r²SCAN gives MgAg2Au in P4/mmm a colour CIELAB (L*) of 95, a colour CIELAB (a*) of -2, a colour CIELAB (b*) of 3 and a colour CIELAB (C*) of 3.
r²SCAN gives TiTa3Cr8 in R3m a colour CIELAB (L*) of 85, a colour CIELAB (a*) of -1, a colour CIELAB (b*) of 1 and a colour CIELAB (C*) of 2.
r²SCAN predicts that La4Pb3 in I-43d has a colour CIELAB (L*) of 73, a colour CIELAB (a*) of 2, a colour CIELAB (b*) of 2 and a colour CIELAB (C*) of 3.
r²SCAN gives Ca2AuIn in P4/mmm a colour CIELAB (L*) of 79, a colour CIELAB (a*) of 5, a colour CIELAB (b*) of 11 and a colour CIELAB (C*) of 12.